{"compound": "decomposition of SiBrCH3* into CH3* + SiBr* on the Si-terminated (021) facet of TiSi2 in the C49 structure (cell axes a < c < b)", "method": "harmonic transition-state theory on rev-vdW-DF2", "remark": "this method missed its lab check on barriers", "log10 of the forward rate constant in s⁻¹ (200 °C)": -0.2, "log10 of the forward rate constant in s⁻¹ (300 °C)": 2.1, "log10 of the forward rate constant in s⁻¹ (400 °C)": 3.7, "log10 of the backward rate constant in s⁻¹ (300 °C, per site at unit coverages)": -1.9}
{"compound": "the reaction CC(O)O* → CO2* + C* on Ru(10-15)", "method": "harmonic transition-state theory on r²SCAN+rVV10//rev-vdW-DF2", "remark": "the same calculation in rev-vdW-DF2 missed its lab check on barriers", "log10 of the forward rate constant in s⁻¹ (200 °C)": 2.2, "log10 of the forward rate constant in s⁻¹ (300 °C)": 4.3, "log10 of the forward rate constant in s⁻¹ (400 °C)": 5.7, "log10 of the backward rate constant in s⁻¹ (300 °C, per site at unit coverages)": 3.3}
{"compound": "*CH2C → *CHC + *H over Co(0001)", "method": "harmonic transition-state theory on rev-vdW-DF2", "remark": "this method missed its lab check on barriers", "log10 of the forward rate constant in s⁻¹ (200 °C)": 7.3, "log10 of the forward rate constant in s⁻¹ (300 °C)": 8.3, "log10 of the forward rate constant in s⁻¹ (400 °C)": 9.0, "log10 of the backward rate constant in s⁻¹ (300 °C, per site at unit coverages)": 5.7}
{"compound": "Ta(NH)I4(ads) → Ta(NH)I3(ads) + I(ads) on ε-TaN(10-11) (N termination)", "method": "harmonic transition-state theory on RPBE//rev-vdW-DF2", "remark": "a reactant or product has no intact minimum", "log10 of the forward rate constant in s⁻¹ (200 °C)": 12.0, "log10 of the forward rate constant in s⁻¹ (300 °C)": 12.1, "log10 of the forward rate constant in s⁻¹ (400 °C)": 12.1}